DFT results

Formula  Case  Theory  Result
gaseous Cr(CO)5(N2)⁺  doublet, cation of: pentacarbonyl(dinitrogen)chromium  ωB97X-D3(BJ)  shortest Cr-C distance (center to ligand) 1.990 Å; longest Cr-C distance (center to ligand) 1.996 Å; Cr-N distance (center to ligand) 2.093 Å; smallest C-Cr-C angle 85 degrees; largest C-Cr-C angle 180 degrees; smallest C-Cr-N angle 90 degrees
gaseous CrCpF⁺  quartet, cation of: (cyclopentadienyl)fluorochromium  ωB97X-D3(BJ)  shortest Cr-C distance (center to ligand) 2.161 Å; longest Cr-C distance (center to ligand) 2.216 Å; Cr-F distance 1.732 Å; Cp-Cr-F angle 151 degrees